First-principles data

We ran r²SCAN on GdMnCoCu<sub>3</sub> intermetallic in Amm2 and found that its calculated band gap is 0.00 eV.
We ran GGA-PBEsol on the (310) face of lanthanum copper phosphide La<sub>3</sub>Cu<sub>3</sub>P<sub>4</sub> in I-43d and found that its work function φ is 2.92 eV.
We ran HSE on (NH<sub>4</sub>)<sub>2</sub>BiTeF<sub>3</sub> in P3m1 and found that its calculated lowest direct bandgap is 2.25 eV.
When the molybdenum aluminum silicide Mo<sub>2</sub>AlSi<sub>3</sub> in P3<sub>1</sub>12 (spin-orbit: if heavy) is calculated with r2SCAN with the coupling to phonons, the r2SCAN electronic specific heat coefficient γ, including any spin-orbit correction is 4.84 mJ/(mol K²).
When CaZn<sub>2</sub>Si<sub>4</sub>As<sub>6</sub> in P3 is calculated with r²SCAN, the volume is 24.4 Å³/atom.
We ran r²SCAN on the barium lead manganese oxide Ba<sub>7</sub>PbMn<sub>6</sub>O<sub>20</sub> in Cm and found that its maximum atomic magnetic moment μ<sub>max</sub> is 2.42 Bohr magnetons, its magnetic polarization J is 0.00 T and its magnetic energy difference ΔE = E<sub>other</sub> − E<sub>FM</sub> (lowest-energy other order) is -31 meV per magnetic atom.
When Pb4MgSe5 in C2/m (temperature: 600, bands: hse06) is calculated with Boltzmann transport with scattering in proportion to the density of states (r2SCAN's bands fitted to HSE06's, with spin-orbit coupling), the Seebeck coefficient S at 600 K and zero doping for a scattering rate proportional to the density of states is 129 μV/K.
We ran r²SCAN on Cd<sub>2</sub>B<sub>9</sub>N<sub>9</sub> in P2/m and found that its D<sub>calc</sub> is 3.30 g/cm3, its signed distance to the hull of all other phases (positive above) is 30 meV atom⁻¹, its atomization energy per atom is 6.26 eV/atom and its total density of states (TDOS) at E<sub>F</sub> is 0.04 per eV per atom.
We ran HSE on BiRuIrTeSe<sub>2</sub> in Pc and found that its calculated band gap is 0.79 eV.
When PtSnO4 in P2/m (temperature: 300) is calculated with r²SCAN, the c-axis lattice thermal conductivity at 300 K from the Boltzmann transport equation with r2SCAN is 6.22 W m⁻¹ K⁻¹.
When the lead lutetium oxide Pb<sub>2</sub>Lu<sub>2</sub>O<sub>5</sub> in P-4m2 is calculated with r²SCAN, the calculated band gap is 2.01 eV.
When the manganese chromium vanadium oxide MnCrVO<sub>6</sub> in P2<sub>1</sub> is calculated with r2SCAN+U, the D<sub>calc</sub> is 4.84 g/cm3 and the signed distance to the hull of all other phases (positive above) is 44 meV atom⁻¹.
We ran vdW-DF3-opt2 on Li<sub>6</sub>GeSbSeS in I4mm and found that its D<sub>calc</sub> is 3.28 g/cm3, its signed distance to the hull of all other phases (positive above) is 110 meV atom⁻¹ and its total density of states (TDOS) at E<sub>F</sub> is 0.16 per eV per atom.
We ran r2SCAN+DMFT at 600 K on the lanthanum copper oxide LaCu<sub>3</sub>O<sub>4</sub> in Pm-3n (double counting: following, bands: r2scan, kelvin: 600) and found that its relative change in ρ at one-tenth of the assumed scattering rate is 75 %.
When Na4CaBi2 in R-3m is calculated with HSE06+D3, the calculated band gap is 0.59 eV.
We ran r2SCAN+rVV10 on Tm<sub>3</sub>As<sub>2</sub>S<sub>3</sub> in I4/mmm (remark: 4f moments left out) and found that its magnetization M is 0.00 μB/atom.
We ran r²SCAN on LiBa2AgB2S6 in P21/c (temperature: 300) and found that its max. principal κ<sub>L</sub> (300 K, BTE, r2SCAN) is 0.38 W m⁻¹ K⁻¹, its isotope-pure κ<sub>ph</sub> at T = 300 K, averaged over directions (BTE, r2SCAN) is 0.35 W m⁻¹ K⁻¹, its four-phonon contribution to the total scattering rate of heat-carrying phonons at 300 K (BTE, r2SCAN) is 27.5 %, its cutoff MFP giving half of the total lattice thermal conductivity at 300 K by the BTE with the r2SCAN meta-GGA is 3.0 nm, its κ<sub>L</sub> along a at 300 K (BTE, r2SCAN) is 0.29 W m⁻¹ K⁻¹ and its lattice contribution to the thermal conductivity along b at 300 K (Boltzmann transport, r2SCAN meta-GGA) is 0.38 W m⁻¹ K⁻¹.
When GaAlGe4As2 in R3m is calculated with r2SCAN+rVV10, the magnetization M is 0.00 μB/atom.
We ran r2SCAN, for the best-conducting or the mean polarisation on CoGaGe in F-43m (remark: above a zero of ε1 at 2.07 eV that is too damped to count) and found that its energy of the first plasmon for the polarisation of highest conductivity or averaged over polarisations is 17.75 eV.
We ran r²SCAN on the (110) face of beryllium nickel oxide Be<sub>2</sub>NiO<sub>3</sub> in Cmc2<sub>1</sub> and found that its surface formation energy is 1.19 J m⁻².
When GePS in Pnma is calculated with r²SCAN, the volume is 22.9 Å³/atom.
We ran r2SCAN+U with the gap of HSE06, with independent particles on the lithium tin molybdenum oxide Li<sub>2</sub>SnMoO<sub>6</sub> in R3 and found that its imaginary part of the film's refractive index at 248 nm is 1.85 and its n (film, λ = 248 nm) is 2.34.
When the rubidium lanthanum indium iodide RbLaIn<sub>4</sub>I<sub>8</sub> in I-4 is calculated with r2SCAN+rVV10, the modulus of elasticity in shear is 6.4 GPa and the elastic modulus (E) is 17 GPa.
When boron monophosphide in P6<sub>3</sub>/mmc is calculated with r2SCAN+rVV10, the magnetization M is 0.00 μB/atom.